Simulation summary

Within WC, an atomically thin sheet of NiI2 is found to have a magnetic moment per atom of 0.66 μ_B/atom.
Within DFT (PBE), Pb2HfRuO6 (P4/mmm, No. 123) (under 3 GPa) is found to have a magnetic moment per atom of 0.17 μ_B/atom.